With RS-DDH, we obtain for H6CdI2C2N2O2 [P-1] a calculated widest band gap in the vicinity of the Fermi level of 5.031 eV and a calculated ε(lowest unoccupied) − ε(highest occupied) of 5.031 eV. With DFT (PBEsol), we obtain for the (110) surface of Co4PtNi [Pmm2] (6.2 Å film) a mean NN distance of 2.430 angstrom, a film thickness measured between the outermost atomic centers of 4.287 angstrom and a smallest interatomic separation of 2.385 angstrom. With PET-OMAD-S (machine-learned potential), we obtain for TiMoSi4 [C2/m] an average volume per atom of 14 Å3/atom. Calculations on CdSb2(0001) [P-3m1] (21.9 Å thick film) with hybrid DFT (HSE06) yield a calculated band gap Eg of 0.0 eV.